formula	symmetry	functional	result
hexagonal OsIrB2	P-6m2	time-dependent LDA	energy of the dominant peak in the electron energy-loss spectrum from time-dependent DFT 29.4 eV
orthorhombic TlCaI3	Cmcm	the Bethe-Salpeter equation (on r²SCAN's bands)	Eb^BSE (lowest singlet exciton) 0.383 eV; energy of the lowest singlet exciton relative to the lowest triplet 120.1 meV
tetragonal K2TiOF4	P4/mmm	HSE06, on the structure from r²SCAN	electronic contribution to the relative permittivity at the HSE06 level 2.37
cubic PtSbAs	P213	DFT (r2SCAN)	net magnetic moment μ 0.00 Bohr magnetons per atom
As4Se5I2	R-3m	hybrid DFT (HSE06)	theoretical E_gap 0.91 eV
cubic perovskite cesium metatantalate	-	DFT (r2SCAN)	net magnetic moment μ 0.00 Bohr magnetons per atom
stannite-type Cu2CdSiTe4	-	r²SCAN+rVV10	average volume per atom 27.6 A^3/atom
tetragonal AgAlGeSe4	I-4	DFT (r2SCAN)	heat of formation -0.55 eV per atom
hexagonal KNaTe	P63mc	hybrid DFT (HSE06)	theoretical direct band gap 2.60 eV
rhombohedral NiAlSi2	R-3m	r²SCAN+rVV10	net magnetic moment μ 0.00 Bohr magnetons per atom
CaCuSb	P-62m	PBEsol, Reuss's bound at 300 K	PBEsol Reuss bulk modulus KR at room temperature 58 GPa
K2Al2Sb2O7	R-3m	DFT (r2SCAN)	dS/dΩ of the strongest Raman line with ω > 50 cm⁻¹ 64.4 10⁻⁹ per cm and steradian; total Raman dS/dΩ (non-LO modes with ω > 50 cm⁻¹) 271.0 10⁻⁹ per cm and steradian; fraction of the total integrated Raman intensity in the strongest peak 24 %